Simulation summary

1. LaCoPO [P4/nmm]: r²SCAN P 3p PDOS per atom integrated over occupied states 3.7, centroid of the occupied P 3p PDOS (EF = 0) -4.16 eV, O 2p PDOS per atom integrated over occupied states 4.6, centroid of the occupied O 2p PDOS (EF = 0) -3.92 eV
2. SrB₂O₄ [#60]: r²SCAN B 2p PDOS per atom integrated over occupied states 1.1, occupied B 2p band centre relative to the VBM -4.62 eV, O 2p PDOS per atom integrated over occupied states 5.0, occupied O 2p band centre relative to the VBM -2.58 eV
3. C₈H₈N₂S [#2]: r2SCAN+rVV10 S 3p PDOS per atom integrated over occupied states 3.6, occupied S 3p band centre relative to the VBM -3.71 eV
4. Mg₂ZrIr₃ [#65]: r²SCAN Zr 4d PDOS per atom integrated over occupied states 3.1, centroid of the occupied Zr 4d PDOS (EF = 0) -3.14 eV, Ir 5d PDOS per atom integrated over occupied states 8.3, centroid of the occupied Ir 5d PDOS (EF = 0) -2.55 eV